Computed values

Formula & Space group & Case & Method & Remark & Result \\
\hline
Mo3WSi8 & No. 12 & -1.6% biaxial strain in the (001) plane & DFT (r2SCAN) & - & longest distance from Si to its first shell of neighbours 2.624 Å; strain normal to the (001) plane 0.729 % \\
CoNi3Si8 & C2/m & +2% uniaxial strain along [010] & DFT-LDA & - & longest distance from Si to its first shell of neighbours 2.680 Å; mean transverse strain -0.560 % \\
orthorhombic platinum monosilicide & No. 62 & +2.4% biaxial strain in the (001) plane & DFT (PBE) & - & longest distance from Si to its first shell of neighbours 2.957 Å; strain normal to the (001) plane -2.133 % \\
SnGeSiN4 & No. 6 & -1.2% biaxial strain in the (100) plane & DFT (PBEsol) & - & longest distance from Si to its first shell of neighbours 1.800 Å; strain normal to the (100) plane 1.041 % \\
Li8SiGeO8 & No. 38 & -1.6% uniaxial strain along [010] & DFT (PBEsol) & - & longest distance from Si to its first shell of neighbours 1.665 Å; mean transverse strain 0.395 % \\
Si2GeO6 & No. 21 & +2.4% uniaxial strain along [100] & DFT (PBEsol) & - & longest distance from Si to its first shell of neighbours 1.622 Å; mean transverse strain -0.850 % \\
GeSiP2 & No. 8 & +1.5% biaxial strain in the (010) plane & DFT (PBEsol) & - & longest distance from Si to its first shell of neighbours 2.445 Å; strain normal to the (010) plane -0.536 % \\
Ni4GeSi3 & No. 4 & -4.5% biaxial strain in the (001) plane & DFT (PBEsol) & - & longest distance from Si to its first shell of neighbours 2.755 Å; strain normal to the (001) plane 6.649 % \\
GeSi7 & No. 8 & at 1 GPa & DFT (PBEsol) & - & longest distance from Si to its first shell of neighbours 2.389 Å; change in volume -1.069 % \\
ZnB2CSi & No. 31 & -1.2% uniaxial strain along [100] & DFT (PBEsol) & - & longest distance from Si to its first shell of neighbours 2.104 Å; mean transverse strain 0.240 % \\
NiCoGeSi & No. 4 & -1.5% biaxial strain in the (010) plane & DFT (PBEsol) & doubtful & longest distance from Si to its first shell of neighbours 2.808 Å \\
ZrSi2O6 & No. 5 & +2% uniaxial strain along [100] & DFT (PBE) & - & longest distance from Si to its first shell of neighbours 1.641 Å; mean transverse strain -0.681 % \\
NbScSi2 & No. 26 & -1.5% biaxial strain in the (001) plane & DFT (PBE) & - & longest distance from Si to its first shell of neighbours 2.852 Å; strain normal to the (001) plane 1.371 % \\
orthorhombic zinc silicon nitride & No. 33 & +1.5% uniaxial strain along [010] & DFT (PBE) & - & longest distance from Si to its first shell of neighbours 1.769 Å; mean transverse strain -0.372 % \\
PtTiSi2 & No. 47 & -1.2% uniaxial strain along [010] & DFT (PBEsol) & - & longest distance from Si to its first shell of neighbours 2.837 Å; mean transverse strain 0.644 % \\
Si5C7 & Cm & +1% biaxial strain in the (010) plane & DFT (r2SCAN) & - & longest distance from Si to its first shell of neighbours 2.768 Å; strain normal to the (010) plane -0.061 % \\